Formula & Symmetry & Theory & Heat of formation [eV atom⁻¹] \\
\hline
SrPbI2F2 & P4/nmm & HSE06+D3 & -2.33 \\
LaMoRu$_4$Ge$_3$ & #107 & DFT-r2SCAN & -0.46 \\
KAsTeO$_6$ & #149 & r²SCANh & -1.40 \\
FrNiO & #63 & DFT-r2SCAN & -0.99 \\
KCO$_2$F (potassium fluoroformate) & #11 & PBE0 & -1.91 \\
TlCuZrS3 & Cmcm & DFT-PBE & -1.02 \\
Hg$_2$InGa$_3$Te$_8$ & #5 & r²SCAN+rVV10 & -0.36 \\
Sc$_2$Al$_2$CO$_4$ & #160 & r²SCAN+rVV10 & -2.85 \\